DFT results

Crystal & Symmetry & Method & Result \\
\hline
ScFeGa$_5$ & P4/mmm & r²SCAN & maximum local magnetic moment 1.98 Bohr magnetons; magnetisation μ$_{0M}$ 0.00 T; modulus of the electron spin polarization P(E$_F$) 0.0 %; energy of the lowest non-ferromagnetic order relative to the ferromagnetic state -202 meV per magnetic atom \\
Th2Hg & I4/mcm & GGA-PBEsol & electrical resistivity of a square nanowire 8 nm wide at 300 K 36.8 micro-ohm cm \\